Relaxed structures from a DFT study of these cases:
- MoO2Cl2 adsorbed on a full inhibitor layer of butanethiol (bound by BuSH + OH* → C4H9S* + H2O; 5.5 per nm²) on hydroxylated wurtzite ZnO(0001), with 5.6 bridging OH per nm²
- the reaction [C4H9S]* + MoO2Cl2 → Cl* + [C4H9S]MoO2Cl at a full inhibitor layer of butanethiol (bound by BuSH + OH* → C4H9S* + H2O; 5.5 per nm²) on hydroxylated wurtzite ZnO(0001), with 5.6 bridging OH per nm²
- the reaction MoO2Cl2 → MoO2Cl* + Cl* at a full inhibitor layer of butanethiol (bound by BuSH + OH* → C4H9S* + H2O; 5.5 per nm²) on hydroxylated wurtzite ZnO(0001), with 5.6 bridging OH per nm²
- MoO2Cl2 adsorbed on a full inhibitor layer of butanethiol (bound by BuSH + OH* → C4H9S* + H2O; 5.5 per nm²), less one molecule per cell, on hydroxylated wurtzite ZnO(0001), with 5.6 bridging OH per nm²
- the reaction [C4H9S]* + MoO2Cl2 → Cl* + [C4H9S]MoO2Cl at a full inhibitor layer of butanethiol (bound by BuSH + OH* → C4H9S* + H2O; 5.5 per nm²), less one molecule per cell, on hydroxylated wurtzite ZnO(0001), with 5.6 bridging OH per nm²

They can include metastable forms and reference structures, such as a clean host or a free molecule. Learned potentials proposed many of the starting structures, and made any amorphous part.

A slab (C28Cl2H72MoO67S7Zn64), relaxed in r2SCAN+rVV10 with the first 72 atoms held:
241
Lattice="12.9027 0 0 -6.4513 11.174 0 0 0 32.5" pbc="T T F"
H -0.041 1.796 6
H 6.411 1.796 6
H -1.653 4.59 6
H 4.798 4.59 6
H -3.266 7.383 6
H 3.185 7.383 6
H -4.879 10.177 6
H 1.572 10.177 6
O -0.044 1.796 6.964
O 3.194 1.811 6.997
O 6.407 1.796 6.964
O 9.645 1.811 6.997
O -1.657 4.589 6.964
O 1.581 4.605 6.997
O 4.794 4.589 6.964
O 8.033 4.605 6.997
O -3.27 7.383 6.964
O -0.032 7.398 6.997
O 3.182 7.383 6.964
O 6.42 7.398 6.997
O -4.883 10.176 6.964
O -1.644 10.192 6.997
O 1.569 10.176 6.964
O 4.807 10.192 6.997
Zn 4.696 0.817 7.592
Zn 11.148 0.817 7.592
Zn 1.662 0.919 7.625
Zn 8.113 0.919 7.625
Zn 3.084 3.61 7.592
Zn 9.535 3.61 7.592
Zn 0.049 3.712 7.625
Zn 6.5 3.712 7.625
Zn 1.471 6.404 7.592
Zn 7.922 6.404 7.592
Zn -1.564 6.506 7.625
Zn 4.887 6.506 7.625
Zn -0.142 9.197 7.592
Zn 6.309 9.197 7.592
Zn -3.177 9.299 7.625
Zn 3.275 9.299 7.625
O 1.54 0.836 9.559
O 7.991 0.836 9.559
O 4.808 0.884 9.586
O 11.26 0.884 9.586
O -0.073 3.629 9.559
O 6.379 3.629 9.559
O 3.196 3.677 9.586
O 9.647 3.677 9.586
O -1.686 6.423 9.559
O 4.766 6.423 9.559
O 1.583 6.471 9.586
O 8.034 6.471 9.586
O -3.298 9.216 9.559
O 3.153 9.216 9.559
O -0.03 9.264 9.586
O 6.421 9.264 9.586
Zn 3.163 1.796 10.166
Zn 9.615 1.796 10.166
Zn 1.551 4.59 10.166
Zn 8.002 4.59 10.166
Zn -0.062 7.383 10.166
Zn 6.389 7.383 10.166
Zn -1.675 10.177 10.166
Zn 4.776 10.177 10.166
Zn -0.034 1.787 10.272
Zn 6.417 1.787 10.272
Zn -1.647 4.58 10.272
Zn 4.804 4.58 10.272
Zn -3.26 7.374 10.272
Zn 3.191 7.374 10.272
Zn -4.873 10.168 10.272
Zn 1.578 10.168 10.272
O 3.13 1.822 12.135
O 8.014 4.591 12.147
O 6.41 7.394 12.14
O 4.784 10.133 12.127
O -1.659 10.166 12.141
O 6.404 1.721 12.211
O -0.057 1.815 12.219
O 9.603 1.811 12.163
O -1.676 4.565 12.223
O 1.521 4.562 12.155
O 4.829 4.589 12.194
O -3.296 7.35 12.203
O -0.039 7.412 12.163
O -4.823 10.223 12.2
O 1.554 10.171 12.236
O 3.183 7.365 12.251
Zn 11.219 0.835 12.734
Zn 4.713 0.85 12.792
Zn 6.439 3.607 12.776
Zn 3.179 3.675 12.777
Zn 1.525 6.406 12.782
Zn 4.852 6.44 12.813
Zn -1.651 6.453 12.777
Zn -3.237 9.222 12.836
Zn 3.182 9.269 12.83
Zn 6.449 9.268 12.75
Zn 1.559 0.897 12.881
Zn 8.043 0.862 12.893
Zn -0.068 3.662 12.914
Zn 9.587 3.663 12.878
Zn 7.981 6.432 12.857
Zn -0.09 9.265 12.885
O 11.217 0.7 14.661
O 4.566 0.909 14.727
O 6.459 3.487 14.691
O 3.275 3.8 14.713
O -1.589 6.457 14.71
O 6.592 9.342 14.677
O 1.57 6.364 14.796
O 4.846 6.448 14.799
O 7.901 6.444 14.827
O -3.179 9.112 14.751
O 3.146 9.225 14.823
O 8.108 0.841 14.879
O 1.485 0.945 14.851
O -0.122 3.688 14.903
O 9.555 3.685 14.874
O -0.091 9.281 14.893
Zn 3.187 7.332 15.091
Zn 6.327 1.693 15.374
Zn 9.725 1.801 15.446
Zn 4.924 4.562 15.427
Zn -3.268 7.303 15.442
Zn -0.038 7.396 15.366
Zn 4.889 10.094 15.429
Zn -4.719 10.227 15.408
Zn -0.168 1.773 15.499
Zn 3.105 1.944 15.474
Zn 1.595 4.515 15.538
Zn -1.728 4.659 15.502
Zn 6.411 7.519 15.475
Zn 1.541 10.172 15.508
Zn 7.905 4.595 15.63
Zn -1.68 10.32 15.708
O 6.112 0.393 16.808
S -3.148 5.737 17.225
S 5.182 8.577 17.213
S 11.224 1.525 17.274
S 1.945 2.945 17.308
S 6.246 4.221 17.345
S -3.39 9.926 17.338
Cl 0.336 6.733 17.594
H 5.786 0.696 17.66
H 8.462 0.776 18.021
S 1.411 9.663 17.967
H 6.536 10.301 18.226
H 3.373 4.541 18.448
H 3.514 0.813 18.497
H -0.881 3.448 18.486
H 7.091 6.117 18.532
H 7.214 8.694 18.5
C 6.289 9.274 18.506
H 5.325 6.062 18.58
C 11.325 2.639 18.719
C 2.952 3.573 18.714
C 6.229 5.461 18.688
H -2.054 7.271 18.727
C 8.446 0.011 18.799
C -2.941 6.642 18.815
C -3.334 11.016 18.802
H 3.782 2.877 18.855
H 10.334 3.077 18.856
H -3.808 7.305 18.872
H 2.091 0.005 19.141
O 3.06 6.763 19.051
H 3.021 10.998 19.112
H -1.505 10.106 19.439
Mo 1.872 7.886 19.482
H 6.648 0.893 19.596
H -0.118 1.495 19.792
H 1.309 4.409 19.811
C 5.615 9.218 19.859
H 4.746 9.881 19.863
C -2.467 10.386 19.885
C 7.572 0.435 19.968
C 11.766 1.868 19.952
C 2.102 3.67 19.969
H 9.281 4.962 19.978
H -1.887 5.24 20.04
C -2.856 5.745 20.031
H 5.222 8.212 20.027
H 11.136 0.981 20.069
H 1.603 2.71 20.138
H 5.508 4.045 20.131
C 6.283 4.815 20.062
H 7.24 4.299 20.195
H -2.931 9.451 20.218
H 8.595 2.301 20.298
O 2.607 8.931 20.585
H 0.83 10.734 20.556
H 4.644 1.077 20.733
C 8.302 1.416 20.876
Cl 0.259 7.022 20.868
H 7.471 9.005 20.928
H -6.041 10.645 20.87
H 3.417 4.998 21.024
H 5.096 6.309 21.035
H 6.807 6.655 21.037
C 6.552 9.603 20.994
C 4.225 0.126 21.085
H -0.52 3.555 21.139
H 9.23 0.946 21.217
C -1.207 2.707 21.221
C 2.925 4.037 21.199
C 6.08 5.846 21.166
H 2.215 0.914 21.35
H 10.693 3.137 21.305
H 3.726 3.297 21.322
C -3.039 6.543 21.322
H -2.375 7.412 21.307
H 8.844 6.94 21.353
H -1.454 10.847 21.715
H 6.553 2.33 21.782
C 2.986 0.399 21.926
C 7.474 1.827 22.083
H -3.897 10.641 22.299
H 0.076 1.416 22.411
H 1.308 4.848 22.396
C 5.905 9.413 22.359
H 4.96 9.957 22.418
C -0.9 1.905 22.477
C 2.102 4.103 22.478
H 5.681 8.359 22.538
H 11.258 1.121 22.63
H 9.512 4.823 22.598
C 6.194 5.267 22.567
H -1.723 5.392 22.603
C -2.765 5.719 22.572
H 7.198 0.954 22.679
H 8.028 2.511 22.73
H 1.636 3.14 22.695
H 5.461 4.471 22.723
H 7.184 4.842 22.738
H 3.224 1.029 22.787
H 6.55 9.765 23.166
H 2.724 4.374 23.333
H 6.023 6.031 23.329
H -0.895 2.54 23.365
H -2.966 6.292 23.479

A slab (C24ClH63O65S6Zn64), relaxed in r2SCAN+rVV10 with the first 72 atoms held:
223
Lattice="12.9027 0 0 -6.4513 11.174 0 0 0 32.5" pbc="T T F"
H -0.041 1.796 6
H 6.411 1.796 6
H -1.653 4.59 6
H 4.798 4.59 6
H -3.266 7.383 6
H 3.185 7.383 6
H -4.879 10.177 6
H 1.572 10.177 6
O -0.044 1.796 6.964
O 3.194 1.811 6.997
O 6.407 1.796 6.964
O 9.645 1.811 6.997
O -1.657 4.589 6.964
O 1.581 4.605 6.997
O 4.794 4.589 6.964
O 8.033 4.605 6.997
O -3.27 7.383 6.964
O -0.032 7.398 6.997
O 3.182 7.383 6.964
O 6.42 7.398 6.997
O -4.883 10.176 6.964
O -1.644 10.192 6.997
O 1.569 10.176 6.964
O 4.807 10.192 6.997
Zn 4.696 0.817 7.592
Zn 11.148 0.817 7.592
Zn 1.662 0.919 7.625
Zn 8.113 0.919 7.625
Zn 3.084 3.61 7.592
Zn 9.535 3.61 7.592
Zn 0.049 3.712 7.625
Zn 6.5 3.712 7.625
Zn 1.471 6.404 7.592
Zn 7.922 6.404 7.592
Zn -1.564 6.506 7.625
Zn 4.887 6.506 7.625
Zn -0.142 9.197 7.592
Zn 6.309 9.197 7.592
Zn -3.177 9.299 7.625
Zn 3.275 9.299 7.625
O 1.54 0.836 9.559
O 7.991 0.836 9.559
O 4.808 0.884 9.586
O 11.26 0.884 9.586
O -0.073 3.629 9.559
O 6.379 3.629 9.559
O 3.196 3.677 9.586
O 9.647 3.677 9.586
O -1.686 6.423 9.559
O 4.766 6.423 9.559
O 1.583 6.471 9.586
O 8.034 6.471 9.586
O -3.298 9.216 9.559
O 3.153 9.216 9.559
O -0.03 9.264 9.586
O 6.421 9.264 9.586
Zn 3.163 1.796 10.166
Zn 9.615 1.796 10.166
Zn 1.551 4.59 10.166
Zn 8.002 4.59 10.166
Zn -0.062 7.383 10.166
Zn 6.389 7.383 10.166
Zn -1.675 10.177 10.166
Zn 4.776 10.177 10.166
Zn -0.034 1.787 10.272
Zn 6.417 1.787 10.272
Zn -1.647 4.58 10.272
Zn 4.804 4.58 10.272
Zn -3.26 7.374 10.272
Zn 3.191 7.374 10.272
Zn -4.873 10.168 10.272
Zn 1.578 10.168 10.272
O 9.64 1.825 12.145
O 1.529 4.54 12.149
O -0.03 7.402 12.14
O 4.775 10.116 12.135
O -1.69 10.185 12.143
O 6.387 1.72 12.207
O -0.048 1.797 12.221
O 3.15 1.805 12.157
O -1.668 4.58 12.219
O 4.822 4.625 12.203
O 8.01 4.587 12.156
O -3.295 7.339 12.209
O 3.175 7.386 12.232
O 6.388 7.387 12.162
O -4.84 10.215 12.211
O 1.57 10.179 12.217
Zn 11.226 0.813 12.74
Zn 8.063 0.878 12.825
Zn 6.418 3.608 12.754
Zn 3.191 3.671 12.772
Zn 1.55 6.401 12.757
Zn -1.632 6.463 12.784
Zn -3.25 9.213 12.835
Zn -0.087 9.269 12.798
Zn 6.434 9.262 12.782
Zn 4.723 0.849 12.86
Zn 1.565 0.892 12.894
Zn -0.073 3.65 12.892
Zn 9.604 3.667 12.86
Zn 7.968 6.437 12.853
Zn 4.801 6.477 12.879
Zn 3.171 9.259 12.884
O 11.241 0.672 14.669
O 6.417 3.453 14.671
O 3.308 3.769 14.715
O 1.57 6.295 14.728
O -1.527 6.493 14.719
O 6.581 9.331 14.723
O 4.631 0.899 14.841
O 8.172 0.915 14.771
O 7.903 6.431 14.845
O -3.219 9.077 14.758
O -0.119 9.29 14.76
O 1.513 0.95 14.884
O -0.156 3.648 14.875
O 9.592 3.706 14.858
O 4.746 6.502 14.87
O 3.096 9.267 14.866
Zn 0.052 7.427 15.307
Zn 6.413 1.629 15.368
Zn 9.765 1.811 15.431
Zn 1.575 4.476 15.439
Zn 4.947 4.598 15.393
Zn -3.25 7.257 15.429
Zn 3.063 7.382 15.388
Zn -4.713 10.221 15.421
Zn -0.181 1.749 15.493
Zn 3.111 1.958 15.505
Zn 7.916 4.536 15.493
Zn -1.699 4.688 15.523
Zn 6.383 7.496 15.5
Zn 4.854 10.056 15.46
Zn 1.467 10.241 15.482
Zn -1.661 10.219 15.638
O 6.547 0.061 16.691
S 11.206 1.498 17.297
S 6.423 4.263 17.283
S -2.915 5.805 17.304
Cl 1.408 7.867 17.257
S 5.19 8.528 17.291
S 1.937 3.146 17.354
S -3.28 10.071 17.351
H 6.654 0.163 17.641
H 3.583 4.896 17.698
H 3.884 1.092 18.051
H -1.199 7.352 18.085
H 7.336 6.243 18.275
H 6.466 10.328 18.272
H -0.96 3.5 18.408
C 3.072 4.189 18.357
H 7.307 8.784 18.422
C -2.074 6.88 18.538
C 6.337 9.273 18.524
C 3.44 0.234 18.565
C 6.652 5.47 18.634
C 11.349 2.638 18.718
H -2.793 7.674 18.749
H 3.843 3.537 18.777
H 5.688 5.936 18.837
H 2.464 0.551 18.936
H 10.343 2.99 18.961
H 1.504 5.503 19.014
H -1.235 10.425 19.258
H 3.647 6.645 19.402
C 2.342 4.949 19.451
H 0.101 1.612 19.603
H 8.158 4.293 19.6
H -0.84 5.492 19.622
C -2.092 10.952 19.69
C -1.694 6.15 19.811
H 5.386 1.656 19.896
C -0.905 1.936 19.899
C 7.224 4.799 19.871
C 5.813 9.123 19.939
H 4.868 9.668 20.044
H 11.432 1.029 20.141
H -2.521 5.504 20.129
C 3.282 5.929 20.147
H 5.585 8.069 20.135
H 6.534 4.019 20.217
H 1.921 4.241 20.175
H -2.617 10.221 20.316
C 4.847 0.951 20.542
H 4.159 5.384 20.52
H 2.993 2.095 20.568
H 8.167 6.575 20.63
H -0.543 7.79 20.593
H -5.125 9.096 20.806
H -5.866 10.684 20.777
H -0.24 3.731 20.868
C -1.355 7.133 20.927
H 1.756 7.245 20.933
C 7.488 5.794 20.995
C 6.829 9.624 20.961
C -0.812 2.835 21.126
H -2.22 7.784 21.101
H 5.575 0.582 21.271
C 3.721 1.677 21.267
H 6.553 6.302 21.256
C 2.624 6.686 21.29
H -1.816 3.185 21.396
H 3.316 7.399 21.743
H 3.185 0.991 21.93
H 4.102 2.5 21.876
H 9.013 4.623 21.994
H 0.846 1.815 22.075
H -0.105 5.788 22.08
H 2.286 6.004 22.074
C 8.074 5.131 22.233
C -0.968 6.44 22.226
C -0.168 2.143 22.318
C 6.361 9.429 22.396
H 12.165 1.26 22.616
H 7.389 4.38 22.634
H -1.789 5.821 22.597
H 6.214 8.369 22.617
H 5.408 9.935 22.569
H 8.278 5.856 23.023
H -0.712 7.161 23.005
H 7.084 9.823 23.113
H -0.105 2.809 23.181
